{"compound": "CuY2Mg", "space_group": "No. 123", "method": "OFR2", "atomic volume [Å³ per atom]": 23.7}
{"compound": "Ca3GeF2", "space_group": "No. 63", "method": "r²SCAN", "atomic volume [Å³ per atom]": 21.5}